Computed values

1. ZnInGaZrN4 in Pm: r2SCAN+SOC average volume per atom 13.6 Å³/atom
2. trigonal GaBNP in P3m1, at 2 GPa: SevenNet-0 (machine-learned potential) average volume per atom 12.2 Å³/atom
3. monoclinic Ge₃SSe₂ in C2/m: r2SCAN average volume per atom 21.3 Å³/atom
4. monoclinic Ta₄V₄Al₃Sn in P2/m: r2SCAN average volume per atom 15.9 Å³/atom